* cubic Fe13Co3 intermetallic in Pm-3m, (310) slab: r²SCAN surface formation energy 2.67 J m-2
* cubic Zr4BN3 in Pm-3m: r²SCAN volume 12.6 Å³/atom
* triclinic Mo3WSb4O4F36 in P1: HSE06 theoretical E_g^dir 5.47 eV
* monoclinic NaGe3SbTe5 in Cm: r²SCAN+rVV10 volume 28.6 Å³/atom
* Mg2HgZnS4 in I-42m, (001) surface: r²SCAN surface formation energy 0.48 J m-2
* hexagonal strontium titanium oxide in P63/mmc: r²SCAN net magnetic moment μ 0.00 Bohr magnetons per atom
* rhombohedral calcium carbodiimide in R-3m: a search for surface states (r²SCAN) semilocal-DFT surface bandgap 3.84 eV
* tetragonal Ba3Hf2O7 (barium hafnium oxide) in I4/mmm: QSGW with the vertex QP energy gap at the vertex-corrected QSGW level 6.75 eV, lowest direct QP bandgap (QSGW incl. vertex correction) 6.86 eV
* Sc5Pb3 in P63/mcm: PBEsol net magnetic moment μ 0.00 Bohr magnetons per atom
* orthorhombic Ti2PtN (titanium platinum nitride) in Cmcm, neutral N-site vacancy (V_N): r²SCAN M_tot(with vacancy) − M_tot(pristine) 0.00 μ_B
* α-arsenic(II) sulfide, Co at an interstitial site (Co_i): r²SCAN+rVV10, against HSE06's band edges donor depth below E_c 1.46 eV, acceptor level above the VBM 2.11 eV, distance of the deepest charge transition level from the closer band edge 1.08 eV
* hexagonal SrCu2Al3 intermetallic in P6/mmm: r²SCAN+rVV10 K_0 85 GPa
* Y2Te5 in Cmcm, (010) surface: r²SCAN (remark: on (010), next to Te) r2SCAN E_act for surface dissociation of CH4 (gas-phase initial state) 3.321 eV, E_ads(dissociated CH4, adjacent fragments, r2SCAN) 1.67 eV, r2SCAN saddle-point energy for CH4 dissociation 3.32 eV
* orthorhombic Rb2SrBr4 (rubidium strontium bromide) in Pbam: HSE06 theoretical E_g^dir 5.46 eV, theoretical electronic band gap E_g with SOC included 5.33 eV
* orthorhombic UCu4Si2 (uranium copper silicide) in Pnnm: r²SCAN density ρ 8.86 g/cm^3, energy relative to the most stable decomposition products 65 meV/atom, atomization energy per atom 4.58 eV atom⁻¹, density of states at the Fermi level 0.44 per eV per atom
* ZrNiGe2 in P4/nmm, elements: metals: PBEsol (remark: another defect is cheaper) lowest energy change on exchanging the positions of two dissimilar atoms 1.58 eV